compound, system, theory, remark, result
OH-covered a-SiO2 with 4.1 OH sites per nm², "reaction O-H* + O-GeBr3* → (O)2GeBr2* + HBr (later ligand exchange; following O-H* + GeBr4 → O-GeBr3* + HBr; the grafted Ge is bonded to one O of the surface), 1.45 nm² cell", RPBE//r2SCAN+rVV10, r2SCAN+rVV10 missed its lab check on barriers; one patch of a glass that a learned potential made, activation energy E_a 1.40 eV; transition-state energy relative to the adsorbed products 0.72 eV
hydroxylated α-Al2O3(0001) (15.3 bridging OH nm⁻²), "reaction O-H* + Si3H8 → O-SiH2(SiH3)* + SiH4 (first ligand exchange), 1.37 nm² cell", HSE06-D3(BJ)//r2SCAN+rVV10, r2SCAN+rVV10 missed its lab check on barriers, "activation energy, greatest rise from a minimum to a saddle point 1.49 eV; ΔE_TS (vs. separated reactants) 0.79 eV; E_b,rev (largest rise from a minimum to a transition state) 0.73 eV; overall barrier for reaction and desorption, taken as the largest uphill energy difference from any earlier to any later state 1.49 eV"
(0001) face of β-Si3N4 bearing 6.0 NH2 and 6.0 NH per 100 Å², "reaction Si-N-H* + WF6 → Si-N-WF5* + HF (next cycle's ligand exchange; following N-H* + SiCl4 → N-SiCl3* + HCl and then N-SiCl3* + NH3 → N-SiCl2(NH2)* + HCl and then N-SiCl2(NH2)* + NH3 → N-SiCl(NH2)2* + HCl and then N-SiCl(NH2)2* + NH3 → N-Si(NH2)3* + HCl; the grafted Si is bonded to one NH of the surface), 1.50 nm² cell", r2SCAN+rVV10, this method missed its lab check on barriers, "E_a (from the adsorbed state) 1.18 eV; ΔE_TS (vs. separated reactants) -0.03 eV; transition-state energy relative to the adsorbed products 0.47 eV; overall barrier for reaction and desorption, taken as the largest uphill energy difference from any earlier to any later state 1.24 eV"
clean Ge(111) 2×2 surface with Ge adatoms, "reaction B(CH3)3(g) → B(CH3)2* + CH3* (dissociative adsorption; B(CH3)2 goes to the Ge rest atom and CH3 to the Ge adatom) at an adatom and the nearest rest atom (bare Ge and bare Ge), 1.66 nm² cell", RPBE//r2SCAN+rVV10, r2SCAN+rVV10 missed its lab check on barriers, activation barrier from the adsorbed state 1.21 eV; energy of the transition state above the separated reactants 1.61 eV; reverse reaction barrier 1.32 eV; overall energy barrier (largest rise from any state to a later one) 1.61 eV
H-Si(110) surface with each top Si atom singly terminated, "etch step (*Si)(*SiH)Si(OH)2 + HF(g) → (*SiH)SiF(OH)2 + *SiH (HF breaking the Si-Si back bond; once the site has reacted with 1 H2O), 1.25 nm² cell", r2SCAN+rVV10, this method missed its lab check on barriers, energy barrier from the adsorbed reactants to the transition state 1.54 eV; ΔE_TS vs. isolated reactants 0.97 eV; activation energy of the reverse reaction 3.04 eV
pristine Ta(110) surface, "reaction B2H6 → H* + B2H5* (dissociative adsorption), 1.23 nm² cell", r2SCAN+rVV10, this method missed its lab check on barriers; no saddle was found, activation barrier from the start of the path 0.00 eV
(100) surface of Si0.5Ge0.5 in the 2×1 reconstruction with one F at each end of every dimer, "etch step H(g) → H (on the site's neighbour Si), with the surface's Ge-Si parted (the first reaction of H• near the Si-Si back bond of (*GeF)(*Si)2SiF), near the site: one Si that starts bonded to Si at 2.35, Ge at 2.40, Ge at 2.40 and Ge at 2.40 Å, 1.22 nm² cell", r2SCAN+rVV10, this method missed its lab check on barriers; another bond may react more easily; no saddle was found; one random arrangement of the alloy; semilocal DFT tends to lower or remove radicals' barriers, energy barrier measured from the path's initial state 0.00 eV